Calculated properties

- NiCuAl$_2$ in R3m: r2SCAN meta-GGA density of states within about 0.2 eV of the Fermi energy 0.421 states/eV per atom, average Fermi velocity 5.458 10⁵ m/s
- BaPtAl$_2$(001) surface in Cmcm, 14.6 Å thick film: r2SCAN+SOC density of states within about 0.2 eV of the Fermi energy 0.569 states/eV per atom
- Sr$_2$CoPtO$_6$, slab model of the (100) surface, approx. thickness 8 Å, Se instead of the outermost O: HSE06 hybrid DFT density of states within about 0.2 eV of the Fermi energy 0.185 states/eV per atom, DOS spin polarization near E$_F$ 99.84 %, largest local magnetic moment (spin contribution) 2.879 μ_B
- TiMoReS6 in Cm, sheet, 2 layers: HSE06+D3(BJ) density of states within about 0.2 eV of the Fermi energy 0.108 states/eV per atom
- Fe$_2$CoNi(110) surface in Pmmm, 8.1 Å thick film: vdW-DF2 density of states within about 0.2 eV of the Fermi energy 1.048 states/eV per atom, DOS spin polarization near E$_F$ -65.02 %, largest local magnetic moment (spin contribution) 2.792 μ_B
- Li$_2$CuSn$_2$(101) surface in I4$_1$/amd, 8.6 Å thick film: rev-vdW-DF2 density of states within about 0.2 eV of the Fermi energy 0.348 states/eV per atom
- NiAuSn$_6$(10$\bar{1}$0) surface in R$\bar{3}$, 5.5 Å thick film: HSE06 hybrid DFT (remark: doubtful) density of states within about 0.2 eV of the Fermi energy 0.392 states/eV per atom
- Zr3Rh2NiGa3 in P-62m, (10-10) surface, 18.5 Å film: r2SCAN meta-GGA density of states within about 0.2 eV of the Fermi energy 0.555 states/eV per atom
- LaCu$_2$P$_2$ in P$\bar{3}$m1: HISS density of states within about 0.2 eV of the Fermi energy 0.443 states/eV per atom
- UCuGa in P6$_3$/mmc: DFT-LDA density of states within about 0.2 eV of the Fermi energy 1.520 states/eV per atom, DOS spin polarization near E$_F$ 36.96 %, largest local magnetic moment (spin contribution) 1.821 μ_B
- BaRuCoO$_5$(010) surface in C2/c, 9.3 Å thick film: WC (remark: doubtful) density of states within about 0.2 eV of the Fermi energy 0.507 states/eV per atom, DOS spin polarization near E$_F$ -63.26 %, largest local magnetic moment (spin contribution) 2.568 μ_B
- PdNb$_2$Te$_6$ in C2/m, two-dimensional (2D) nanosheet, 1L: optB88-vdW density of states within about 0.2 eV of the Fermi energy 0.288 states/eV per atom
- ScPtCu in I4mm, (100) surface, 6.7 Å film: MVS density of states within about 0.2 eV of the Fermi energy 0.526 states/eV per atom
- AuGa(110) surface in Pnma, 6.2 Å thick film: DFT (PBEsol) density of states within about 0.2 eV of the Fermi energy 0.287 states/eV per atom
- ScCoFeGe$_2$(100) surface in I$\bar{4}$m2, 7.7 Å thick film: EV93 density of states within about 0.2 eV of the Fermi energy 0.785 states/eV per atom, DOS spin polarization near E$_F$ -33.23 %, largest local magnetic moment (spin contribution) 2.392 μ_B
- Ta$_6$WMo$_5$(001) surface in Immm, 20.3 Å thick film: DFT (PBEsol) density of states within about 0.2 eV of the Fermi energy 0.734 states/eV per atom